Calculated properties

GGA-PBE run on carobbiite (potassium fluoride), (110) face, film 20.6 angstroms in thickness finished: calculated lowest direct bandgap = 4.882 eV [experiment: bulk KF (rocksalt, Fm-3m): band gap = 10.7 eV]
r²SCAN run on 3R-tungsten disulfide, 2D sheet, 1 monolayer finished: calculated lowest direct bandgap = 2.059 eV [experiment: bulk WS2 (3R, R3m): smallest direct gap = 2.06 eV (77 K, A exciton transition energy, exciton binding not added)]
HSE06@PBE run on SnGePI in Pmn21, sheet, 2 layers (remark: doubtful: the k-points may have missed a band edge, or a crossing of bands) finished: calculated lowest direct bandgap = 1.468 eV
GGA-PBE run on HfSnO4 (hafnium tin oxide) in Pnc2, (010) face, film 9.8 angstroms in thickness finished: calculated lowest direct bandgap = 2.312 eV
GLLB-SC run on MgZnO2 (magnesium zinc oxide), film with its surfaces parallel to the (11-20) planes, approximately 8 Å thick, {110} in cubic notation, with mercury replacing the outermost zinc finished: calculated lowest direct bandgap = 4.051 eV
LDA run on alpha-cristobalite-like CO2 in P41212, (100) surface, 6.1 Å film finished: calculated lowest direct bandgap = 4.847 eV
HSE06@PBE run on Sn3S2Se4 in C2/m, 2D sheet, 1 monolayer finished: calculated lowest direct bandgap = 2.080 eV
LDA run on As2Se3 in C2/m, sheet, 2 layers finished: calculated lowest direct bandgap = 0.742 eV [experiment: bulk As2Se3 (phase not stated): smallest direct gap = 2.2 eV (single crystal, optical absorption and photoconduction)]